DFT results

## rhombohedral TiScBr₆ (R3̄, rhombohedral)
PET-OMat-S (machine-learned potential) results
bulk modulus B: 20 GPa

## hexagonal NbMo₂Ru₃ (P6̄m2, hexagonal)
TASK results
computed energy gap: 0.00 eV

## monoclinic Ba₃Ga₄Ge₂ (C2/m, monoclinic)
SevenNet-l3i5 (machine-learned potential) results
heat of formation: -0.53 eV per atom

## RbZn2Cl5 (C2)
r2SCAN results
electron effective mass m*: 0.46 m0

## rhombohedral CdInAsTe (R3m, rhombohedral)
SG4 results
lowest zone-center optical phonon frequency (negative if imaginary): 31.80 cm⁻¹

## monoclinic C₈H₈Br₄ (P2₁/c, monoclinic), P = 1 GPa
r²SCAN+D3(BJ) results
computed energy gap: 3.47 eV

## W3Mo2 (Fmmm), +1.5% uniaxial strain along [001]
EAM (force field) results
V/N: 15.9 A^3/atom

## monoclinic YSc₄AlN₆ (P2/m, monoclinic)
HSE06 results
computed energy gap: 1.18 eV

## Sc2MnCdC (P4/mmm), on the lattice of Sc2MnAuC
PBEsol+SOC results
remark: doubtful
density of states N(E) averaged over approximately E_F ± 0.2 eV: 0.654 states/eV per atom

## cubic RhAg₇ (Fm3̄m, cubic)
r2SCAN results
V/N: 16.7 A^3/atom

## Zr2RhCo (R-3m)
PET-OMat-S (machine-learned potential) results
V/N: 17.1 A^3/atom

## Li2Lu2Pd2SiGe (R3m)
PET-OMat-S (machine-learned potential) results
bulk modulus B: 97 GPa

## TiNiAgAl (F-43m)
r2SCAN results
heat of formation: -0.17 eV per atom

## tetragonal USnS (P4/nmm, tetragonal)
rVV10 results
net spin moment: 0.81 μB per atom

## rhombohedral IrZn₂Cu₄ (R3m, rhombohedral)
PET-OMat-S (machine-learned potential) results
lowest zone-center optical phonon frequency (negative if imaginary): 35.40 cm⁻¹

## hexagonal Xe (P6₃/mmc, hexagonal)
r²SCAN+D3(BJ)-ATM+SOC results
computed energy gap: 6.51 eV
experiment: Xe (solid): band gap 9.3 eV (at normal density)

## tetragonal Pb₂TiSiO₆ (P4/mmm, tetragonal)
PBEsol results
computed min. direct gap: 0.942 eV

## MnPd2Al4 (R-3m), spins alternating (10-11) planes
HISS results
remark: doubtful: it includes the strain energy of another functional's geometry
energy relative to the FM-initialized state: 123.6 meV per Mn atom

## rhombohedral C₃H₁₂InN (R3m, rhombohedral), P = 3 GPa
GW (G₀W₀@PBEsol) results
computed energy gap: 6.84 eV

## orthorhombic TiMo₃Se₆Te₂ (Imm2, orthorhombic), +2.25% isotropic strain within the (010) plane
MGGAC results
density of states N(E) averaged over approximately E_F ± 0.4 eV: 0.391 states/eV per atom

## monoclinic TiSnS₂Se₂ (Cm, monoclinic)
rVV10 results
bulk modulus B: 33 GPa

## Ga2SiSe (I-42d)
PBEsol results
remark: without LO-TO splitting
highest optical phonon frequency at Γ: 402 cm⁻¹

## rhombohedral K₂MnGeF₆ (R3̄, rhombohedral), (0001)-plane biaxial strain: +2%, cell clamped out of plane
PBEsol+DMFT results
largest local d moment surviving at long times in the paramagnet: 4.913 μB
max. instantaneous d moment: 4.922 μB

## Ca2CuAgCoO2S2 (I-4m2)
PET-OMat-S (machine-learned potential) results
lowest zone-center optical phonon frequency (negative if imaginary): -65.99 cm⁻¹